Task: estimate the LDA result for MnTe [P63/mmc] (+3.38% shear strain between [0001] and [11-20]) (remark: doubtful).
Answer: density of states within about 0.2 eV of the Fermi level 0.526 states/eV per atom

Task: estimate the PBE+D3(BJ) result for AlB5P6 [P-62m].
Answer: volume 16.3 Å³ per atom

Task: estimate the PBEsol result for Fe2MnNiB4 [Pm].
Answer: formation energy -0.45 eV per atom

Task: estimate the HSE06 result for a nanosheet of GeBiGaTe4 (remark: doubtful: this k-mesh is coarse for a metal).
Answer: work function 5.08 eV

Task: estimate the r2SCAN+D3(BJ)-ATM result for LuPt2Si2 [I4/mmm] (remark: doubtful: it includes the strain energy of another functional's geometry).
Answer: formation energy -1.04 eV per atom

Task: estimate the PBEsol result for CoPd3GeSi3 [Pm] (+1% biaxial strain in the (001) plane).
Answer: density of states within about 0.2 eV of the Fermi level 0.283 states/eV per atom, energy relative to the unstrained cell 2.018 meV/atom and mean in-plane stress, positive in tension 2.358 GPa

Q: What does GW (G0W0@PBE) give for ordered Sc0.75Al0.25N [P-43m]?
A: The calculated band gap is 3.50 eV.

Q: What does WC give for AgPt3 [Pm-3m] (constrained to the CuPt3 lattice)?
A: The density of states within about 0.2 eV of the Fermi level is 0.819 states/eV per atom.